According to r²SCAN+rVV10, the Wulff shape of monoclinic (P21/c) Hf0.5Zr0.5O2 (with water at a chemical potential of -1.0 eV from a free molecule's energy at 0 K, built from the faces (-101), (-111), (001), (010), (011), (100), (101), (110), (111)) (remark: not checked against measurements) has an area share of the (101) faces of 1 %.